Calculated properties

formula	case	theory	remark	result
Ta(NtBu)(NEt2)3 adsorbed on bare Si0.5Ge0.5(100), with buckled dimers (p(2×2))	coverage 0.41 per nm², intact	r²SCAN+rVV10	this method missed its lab check; partly dissociated, with a bond stretched by over 18%; one random arrangement of the alloy	E_ads (negative for stable adsorption) -2.69 eV
HI* on Si-terminated tetragonal MoSi2(112) with I* preadsorbed at 5.6 nm⁻²	A = 1.24 nm²	optB88-vdW//rev-vdW-DF2	the same calculation in rev-vdW-DF2 missed its lab check on clean surfaces; the surface itself rearranges; the search may have missed a lower arrangement of the layer	adsorption energy (negative values indicate binding) -0.30 eV
RhH(PF3)4 on CO-precovered Rh(111) (5.7 CO/nm²)	A = 1.57 nm²	RPBE//rev-vdW-DF2	the same calculation in rev-vdW-DF2 missed its lab check on clean surfaces	adsorption energy (negative values indicate binding) 2.22 eV
SiH3Cl adsorbed on Si-terminated CoSi2(111) precovered with 3.6 CO per nm²	1.12 nm² cell	optB88-vdW//rev-vdW-DF2	the same calculation in rev-vdW-DF2 missed its lab check on clean surfaces	adsorption energy (negative values indicate binding) -0.49 eV; coverage-induced change in adsorption energy from the clean surface (positive if weaker) -0.13 eV
Ti(OiPr)4 adsorbed on hydroxylated rutile SnO2(110), with 4.7 terminal OH and 4.7 bridging OH per nm²	coverage 0.58 per nm², intact	rev-vdW-DF2//r²SCAN+rVV10	not checked against measurements; depends on the slab's thickness; at best metastable, as a reacted form is lower in r2SCAN+rVV10	E_ads (negative for stable adsorption) -1.25 eV
HCOOH(ads) on Mo(321) precovered with cyclopentadienyl (Cp) groups at 2.4 per nm²	A = 1.67 nm²	r²SCAN+rVV10//rev-vdW-DF2	the same calculation in rev-vdW-DF2 missed its lab check on clean surfaces; the layer has a lower arrangement that the search missed	adsorption energy (negative values indicate binding) -1.95 eV
CH4 precursor or reactant on an unpassivated α-Al2O3(1-102) surface	non-dissociative adsorption, θ = 0.82 nm⁻²	RPBE-D3//r²SCAN+rVV10	-	E_ads (negative for stable adsorption) -0.25 eV
Sc(acac)3 adsorbed on Al/Sc-terminated Al3Sc(111) precovered with 2.5 CH3CH(CH2)CH3 per nm²	2.03 nm² cell, acac: acetylacetonate	r²SCAN+rVV10//rev-vdW-DF2	the same calculation in rev-vdW-DF2 missed its lab check on clean surfaces	adsorption energy (negative values indicate binding) -2.56 eV; coverage-induced change in adsorption energy from the clean surface (positive if weaker) 0.54 eV
aniline adsorbed on bare β-Si3N4(10-10)	non-dissociative adsorption, θ = 0.76 nm⁻²	RPBE-D3//r²SCAN+rVV10	not checked against measurements; at best metastable, as a reacted form is lower in r2SCAN+rVV10; a bond of the surface opens	E_ads (negative for stable adsorption) -2.28 eV
RuCp2 adsorbed on Al-terminated RuAl(100) precovered with 16.1 H per nm²	A = 1.61 nm²	rev-vdW-DF2	this method missed its lab check on clean surfaces	adsorption energy (negative values indicate binding) -1.69 eV
CH3NH2 adsorbed on the Al/Cu-terminated (001) surface of η2-CuAl, indexed with b < c < a	-	rev-vdW-DF2	this method missed its lab check	adsorption energy (negative values indicate binding) -1.35 eV; energy of formation from CH4(g), NH3(g) and H2(g) -0.31 eV
NiCl2 adsorbed on Ni-terminated δ-Ni2Si(100) (axes b < a < c) precovered with 13.4 Si per nm²	1.05 nm² cell	r²SCAN+rVV10//rev-vdW-DF2	the same calculation in rev-vdW-DF2 missed its lab check on clean surfaces; the surface itself rearranges; it may split as it lands	adsorption energy (negative values indicate binding) -3.37 eV; coverage-induced change in adsorption energy from the clean surface (positive if weaker) 0.32 eV
CHF3 on fluorinated TiO2(101) (anatase) carrying 5.2 terminal F and 5.2 bridging F per square nanometre	non-dissociative adsorption, θ = 0.86 nm⁻²	ωB97M-V//r²SCAN+rVV10	not checked against measurements	E_ads (negative for stable adsorption) -0.23 eV
NF3 adsorbed at the hydroxylated (111) facet of bixbyite-structured In2O3 bearing 3.4 bridging OH groups per nm²	non-dissociative adsorption, θ = 0.56 nm⁻²	RPBE-D3//r²SCAN+rVV10	not checked against measurements; at best metastable, as a reacted form is lower in r2SCAN+rVV10	E_ads (negative for stable adsorption) -0.15 eV
adsorbed C2H6 on bare Al(111)	non-dissociative adsorption, θ = 0.91 nm⁻²	r²SCAN+rVV10	this method missed its lab check	E_ads (negative for stable adsorption) -0.18 eV
Zr(NMe2)4 adsorbed on bare TiN(111), ending in Ti	non-dissociative adsorption, θ = 0.68 nm⁻²	rev-vdW-DF2	the same calculation in r2SCAN+rVV10 missed its lab check; at best metastable, as a reacted form is lower in r2SCAN+rVV10	E_ads (negative for stable adsorption) -3.36 eV
Si3H8 adsorbed on Ru/Si-terminated CsCl-type RuSi(110) precovered with 2.1 tmm per nm²	0.97 nm² cell, tmm: trimethylenemethane	optB88-vdW//rev-vdW-DF2	the same calculation in rev-vdW-DF2 missed its lab check on clean surfaces; an adsorbate has partly split; it may split as it lands	adsorption energy (negative values indicate binding) -3.30 eV; coverage-induced change in adsorption energy from the clean surface (positive if weaker) 0.18 eV
CH3O-precovered (8.6 nm⁻²), Al-terminated Al3Ta(110) with adsorbed Al(C2H5)3	A = 1.4 nm²	rev-vdW-DF2	this method missed its lab check on clean surfaces; the layer has a lower arrangement that the search missed	adsorption energy (negative values indicate binding) -0.62 eV
ZrCp(NMe2)3 adsorbed on bare bixbyite Y2O3(111)	non-dissociative adsorption, θ = 0.52 nm⁻²	HSE06-D3//r²SCAN+rVV10	not checked against measurements	E_ads (negative for stable adsorption) -3.23 eV
CO on GaN(0001) with 0.75 Cl per top Ga atom	non-dissociative adsorption, θ = 0.95 nm⁻²	r²SCAN+rVV10	not checked against measurements; distant slab atoms move, so it may depend on the cell's size; the slab has an unscreened polarization field	E_ads (negative for stable adsorption) -0.26 eV
SiH3(NMe2) adsorbed on Si(111), with one OH on each top Si atom	non-dissociative adsorption, θ = 0.87 nm⁻²	HSE06-D3//r²SCAN+rVV10	not checked against measurements; an idealized termination	E_ads (negative for stable adsorption) -0.58 eV
cyclo[CH2CH2CH2CHCH] surface species on iridium (100)	-	rev-vdW-DF2	this method missed its lab check	adsorption energy (negative values indicate binding) -1.85 eV; formation energy w.r.t. CH4(g) + H2(g) 2.96 eV
aniline adsorbed on fluorinated hexagonal La2O3(0001), with 15.0 F per nm²	coverage 0.83 per nm², intact	RPBE-D3//r²SCAN+rVV10	not checked against measurements; one of several forms of this termination; the surface is metastable, as it has a lower form	E_ads (negative for stable adsorption) -1.02 eV
adsorbed MoO2Cl2 on Ge(111):Cl with every surface Ge site bearing one Cl	non-dissociative adsorption, θ = 0.80 nm⁻²	RPBE-D3//r²SCAN+rVV10	not checked against measurements	E_ads (negative for stable adsorption) -0.31 eV
GaEt3 adsorbed on bare AlN(10-10)	non-dissociative adsorption, θ = 1.08 nm⁻²	r²SCAN+rVV10	not checked against measurements; at best metastable, as a reacted form is lower in r2SCAN+rVV10	E_ads (negative for stable adsorption) -2.82 eV
SiH3CH3 on Si-terminated NbSi2(10-12) with 6.5 Br atoms per nm² preadsorbed	A = 1.53 nm²	rev-vdW-DF2	this method missed its lab check on clean surfaces; the surface itself rearranges; an adsorbed state may be short-lived	adsorption energy (negative values indicate binding) -0.28 eV
cyclo[CH2CH2CH2CH2CH2CH2] adsorbed on Si/Ti-terminated C54-TiSi2(131) (axes a < b < c)	-	rev-vdW-DF2	this method missed its lab check	adsorption energy (negative values indicate binding) -0.82 eV; formation energy w.r.t. CH4(g) + H2(g) 2.99 eV
atomic Cl adsorbed on Si-terminated MnP-type RhSi(011) (axes b < a < c) precovered with 8.8 Cl per nm²	A = 1.58 nm²	RPBE//rev-vdW-DF2	the same calculation in rev-vdW-DF2 missed its lab check on clean surfaces	adsorption energy (negative values indicate binding) -1.83 eV; coverage-induced change in adsorption energy from the clean surface (positive if weaker) 1.47 eV
MoF6 on hydroxyl-covered wurtzite ZnO (10-10) with μ1-OH, bridging OH and H2O densities of 3.0, 3.0 and 3.0 nm⁻², respectively	non-dissociative adsorption, θ = 0.75 nm⁻²	rev-vdW-DF2//r²SCAN+rVV10	not checked against measurements; at best metastable, as a reacted form is lower in r2SCAN+rVV10; a bond of the surface opens	E_ads (negative for stable adsorption) -1.31 eV
ZnEt2 adsorbed on bare tetragonal SrTiO3(001), SrO-ended	non-dissociative adsorption, θ = 0.83 nm⁻²	RPBE-D3//r²SCAN+rVV10	not checked against measurements; the real surface's reconstruction is left out	E_ads (negative for stable adsorption) -1.24 eV
CH3 adsorbed on Si-terminated IrSi(011) (axes b < a < c) precovered with 4.4 PF3 per nm²	A = 1.57 nm²	rev-vdW-DF2	this method missed its lab check on clean surfaces	adsorption energy (negative values indicate binding) -2.45 eV; coverage-induced change in adsorption energy from the clean surface (positive if weaker) 0.25 eV
ZrCp2Cl2 adsorbed on Al-terminated D023-ZrAl3(110)	-	r²SCAN+rVV10//rev-vdW-DF2	the same calculation in rev-vdW-DF2 missed its lab check	adsorption energy (negative values indicate binding) -1.04 eV; formation energy referenced to solid Zr and gas-phase CH4, HCl and H2 6.57 eV